1. h-boron nitride (P63/mmc, hexagonal), C_{B}-Vac_{B} pair, at the measured lattice, charge 0, Cs symmetry, atom: the defect's C, with 3 N as neighbours: DFT (r2SCAN) largest eigenvalue of the on-site force-constant matrix (all other atoms held fixed) 68.5 eV/Å², on-site force constant along the intermediate principal axis (all other atoms fixed) 51.7 eV/Å², lowest eigenvalue of the single-atom Hessian (all other atoms frozen) 20.5 eV/Å²
2. β-silicon nitride, Si_{N}-Ti_{Si} pair, charge +2, Cs symmetry, atom: the defect's Si, with 4 N as neighbours: DFT (r2SCAN) (remark: the ground state's spin is unsure) largest eigenvalue of the on-site force-constant matrix (all other atoms held fixed) 52.1 eV/Å², on-site force constant along the intermediate principal axis (all other atoms fixed) 35.1 eV/Å², lowest eigenvalue of the single-atom Hessian (all other atoms frozen) 14.0 eV/Å²
3. GaN (gallium nitride), F_{i}-F_{i} pair, charge -1, Cs symmetry, atom: the defect's F with the longer distance to its nearest Ga, with 3 Ga and 1 N as neighbours: DFT (r2SCAN) largest eigenvalue of the on-site force-constant matrix (all other atoms held fixed) 16.3 eV/Å², on-site force constant along the intermediate principal axis (all other atoms fixed) 9.21 eV/Å², lowest eigenvalue of the single-atom Hessian (all other atoms frozen) 6.41 eV/Å²
4. 2H-tungsten diselenide, N_{Se}-P_{Se} pair, 2H polytype, at the measured lattice, charge 0, C1 symmetry, atom: the defect's N, with 3 W as neighbours: DFT (r2SCAN) largest eigenvalue of the on-site force-constant matrix (all other atoms held fixed) 18.5 eV/Å², on-site force constant along the intermediate principal axis (all other atoms fixed) 17.4 eV/Å², lowest eigenvalue of the single-atom Hessian (all other atoms frozen) 16.0 eV/Å²
5. diamond-cubic Ge (Fd-3m), C on Ge's site next to Si on Ge's site, at the measured lattice, charge 0, C3v symmetry, atom: the defect's Si, with 1 C and 3 Ge as neighbours: DFT (r2SCAN) largest eigenvalue of the on-site force-constant matrix (all other atoms held fixed) 12.5 eV/Å², on-site force constant along the intermediate principal axis (all other atoms fixed) 11.5 eV/Å², lowest eigenvalue of the single-atom Hessian (all other atoms frozen) 11.5 eV/Å²
6. ZnTe (zinc telluride), Al_{Zn}-P_{Te} pair, charge 0, C3v symmetry, atom: the defect's P, with 1 Al and 3 Zn as neighbours: DFT (r2SCAN) (remark: the defect has a further local mode, which wasn't calculated; further local modes may be missing) largest eigenvalue of the on-site force-constant matrix (all other atoms held fixed) 11.6 eV/Å², on-site force constant along the intermediate principal axis (all other atoms fixed) 10.0 eV/Å², lowest eigenvalue of the single-atom Hessian (all other atoms frozen) 9.99 eV/Å²
7. InGaZnO4 (P2/m), Li on Zn's site, Ga and Zn ordered in rows, charge -1, Cs symmetry, atom: the defect's Li, with 4 O as neighbours: DFT (r2SCAN) largest eigenvalue of the on-site force-constant matrix (all other atoms held fixed) 5.03 eV/Å², on-site force constant along the intermediate principal axis (all other atoms fixed) 4.74 eV/Å², lowest eigenvalue of the single-atom Hessian (all other atoms frozen) 3.92 eV/Å²
8. 3C-silicon carbide (F-43m, cubic), B_{Si}-P_{Si} pair, 3C polytype, charge 0, Cs symmetry, atom: the defect's B, with 4 C as neighbours: DFT (r2SCAN) largest eigenvalue of the on-site force-constant matrix (all other atoms held fixed) 16.3 eV/Å², on-site force constant along the intermediate principal axis (all other atoms fixed) 16.0 eV/Å², lowest eigenvalue of the single-atom Hessian (all other atoms frozen) 13.4 eV/Å²